At the r2SCAN meta-GGA level, ScIrZn2 (space group I4/mmm, #139) shows a nearest neighbours (Sc–Ir) of 2.77 Å and a nearest neighbours (Zn–Zn) of 2.77 Å.
At the r2SCAN+rVV10 level, Cu2SbTe2 (space group P63/mmc, #194) shows a nearest neighbours (Cu–Te) of 2.63 Å and a nearest neighbours (Cu–Sb) of 2.72 Å.
At the r2SCAN+rVV10 level, C7H6O4S3 (space group P21/c, #14) shows a nearest neighbours (C–H) of 1.08 Å, a nearest neighbours (C–O) of 1.21 Å, a nearest neighbours (C–C) of 1.36 Å and a nearest neighbours (C–S) of 1.64 Å.
At the r2SCAN+rVV10 level, K3WO(SH)S3 (space group Pmn21) shows a nearest neighbours (H–S) of 1.35 Å, a nearest neighbours (W–O) of 1.75 Å, a nearest neighbours (W–S) of 2.21 Å and a nearest neighbours (K–O) of 2.69 Å.
At the r2SCAN meta-GGA level, Ni9SiSb2 (space group P4/mmm, #123) shows a nearest neighbours (Ni–Ni) of 2.44 Å, a nearest neighbours (Ni–Si) of 2.44 Å and a nearest neighbours (Ni–Sb) of 2.57 Å.
At the r2SCAN meta-GGA level, Sr2PtZn3Ge4 (space group P-4m2) shows a nearest neighbours (Zn–Ge) of 2.51 Å, a nearest neighbours (Pt–Ge) of 2.56 Å and a nearest neighbours (Sr–Zn) of 3.35 Å.
According to r2SCAN meta-GGA, YScInAl (space group P4mm, #99) has a nearest neighbours (Sc–Al) of 2.97 Å, a nearest neighbours (Sc–In) of 3.05 Å and a nearest neighbours (Y–Al) of 3.14 Å.
At the r2SCAN meta-GGA level, Hf6Fe5Ir (space group Cmmm, #65) shows a nearest neighbours (Hf–Fe) of 2.71 Å and a nearest neighbours (Hf–Ir) of 2.76 Å.
According to r2SCAN meta-GGA, RuRh6Zn (space group P4/mmm, #123) has a nearest neighbours (Rh–Rh) of 2.66 Å, a nearest neighbours (Ru–Rh) of 2.66 Å and a nearest neighbours (Rh–Zn) of 2.68 Å.
According to r2SCAN+rVV10, KAg2SbSe4 (space group I-42m, #121) has a nearest neighbours (Sb–Se) of 2.50 Å, a nearest neighbours (Ag–Se) of 2.69 Å and a nearest neighbours (K–Se) of 3.33 Å.
At the r2SCAN+rVV10 level, Rb3Al2Bi3 (space group Cmcm, #63) shows a nearest neighbours (Al–Bi) of 2.74 Å and a nearest neighbours (Rb–Bi) of 3.59 Å.
At the r2SCAN+U level, MgMn2F6 (space group R-3, #148) shows a nearest neighbours (Mg–F) of 1.98 Å and a nearest neighbours (Mn–F) of 2.05 Å.
At the r2SCAN meta-GGA level, Pt3AuSn6 (space group R-3m, #166) shows a nearest neighbours (Pt–Sn) of 2.71 Å and a nearest neighbours (Pt–Au) of 2.76 Å.
At the r2SCAN meta-GGA level, Ni4CuIn (space group F-43m, #216) shows a nearest neighbours (Ni–Ni) of 2.35 Å, a nearest neighbours (Ni–Cu) of 2.77 Å and a nearest neighbours (Ni–In) of 2.77 Å.
At the r2SCAN meta-GGA level, LaCuZn (space group P-6m2) shows a nearest neighbours (Cu–Zn) of 2.58 Å and a nearest neighbours (La–Zn) of 3.19 Å.
According to r2SCAN+rVV10, KTlBi (space group C2/m) has a nearest neighbours (Tl–Bi) of 3.16 Å and a nearest neighbours (K–Bi) of 3.60 Å.
At the r2SCAN meta-GGA level, Zr4Nb2Ga3C3 (space group C2/c) shows a nearest neighbours (Nb–C) of 2.17 Å, a nearest neighbours (Zr–C) of 2.30 Å and a nearest neighbours (Ga–Ga) of 2.82 Å.
According to r2SCAN meta-GGA, Mg4Ag5In (space group P4/mmm, #123) has a nearest neighbours (Mg–Ag) of 2.85 Å and a nearest neighbours (Ag–In) of 2.97 Å.
At the r2SCAN meta-GGA level, ScCuAl (space group Imma, #74) shows a nearest neighbours (Cu–Al) of 2.57 Å and a nearest neighbours (Sc–Cu) of 2.97 Å.
At the r2SCAN meta-GGA level, Y3Al4Sn2 (space group P-62m, #189) shows a nearest neighbours (Al–Al) of 2.76 Å, a nearest neighbours (Y–Al) of 2.87 Å and a nearest neighbours (Al–Sn) of 2.89 Å.
At the r2SCAN+U level, Rb4PbCu3F12 (space group Im-3m) shows a nearest neighbours (Cu–F) of 1.89 Å, a nearest neighbours (Pb–F) of 2.37 Å and a nearest neighbours (Rb–F) of 3.01 Å.
At the r2SCAN meta-GGA level, YCu2 (space group P6/mmm, #191) shows a nearest neighbours (Cu–Cu) of 2.42 Å and a nearest neighbours (Y–Cu) of 3.01 Å.
According to r2SCAN meta-GGA, Ag3Ga5 (space group Pmm2, #25) has a nearest neighbours (Ga–Ga) of 2.82 Å and a nearest neighbours (Ag–Ga) of 2.85 Å.
At the r2SCAN meta-GGA level, Ca4Mg3 (space group R-3, #148) shows a nearest neighbours (Ca–Mg) of 3.43 Å and a nearest neighbours (Ca–Ca) of 3.50 Å.